Computed values

hydroxyl-terminated monoclinic HfO$_{2}$($\bar{1}$11) with 2.3 terminal and 2.3 bridged OH per nm², band of the Ta-Cl stretch of Cl bonded to Hf and Ta (mixed with the Ta-Cl stretch of Cl bonded to Ta; one mode per cell) at the reacting site after the step O-H* + TaCl5 → O-TaCl4* + HCl, slab model with a cell area of 1.3 nm² by r2SCAN+rVV10 (remark: the product may have lower forms) => average length of the stretching bonds 2.438 angstrom, Cartesian spring constant between the bonded atoms along the internuclear axis 6.5 eV/Å²
α-cristobalite SiO$_{2}$(101) surface with 4.9 single silanol groups per nm², band of the O-H stretch of weakly hydrogen-bonded OH bonded to Si (the higher in wavenumber of 2 such; one mode per cell) at the reacting site before the step O-H* + Ir(MeCp)(chd) → O-Ir(chd)* + MeCpH (chd = 1,3-cyclohexadiene), slab model with a cell area of 1.6 nm² by r2SCAN+rVV10 => average length of the stretching bonds 0.964 angstrom, Cartesian spring constant between the bonded atoms along the internuclear axis 48.9 eV/Å², d(H···O) 2.55 angstrom